{"formula": "α-cristobalite SiO2(101) surface with 4.9 single silanol groups per nm²", "case": "surface O atom (bonded to Si, and to Sn of the adsorbate; 0.4 Å below the adsorbate-free surface's top heavy atom) beside the adsorbed product of the step O-Sn(NMe2)3* + H2O → O-Sn(NMe2)2(OH)* + HNMe2 (earlier: Sn(NMe2)4 binds at O-H and loses NMe2 as HNMe2), 0.61 nm⁻² coverage", "xc": "PBEsol ΔSCF on r2SCAN+rVV10 geometries", "remark": "its lab check passed, but had no case like this; the product may have lower forms", "O 1s XPS binding energy referred to the vacuum level of the surface before adsorption and calibrated to a single measured peak [eV]": 536.94, "ΔBE(O 1s) vs. the substrate peak [eV]": -1.01}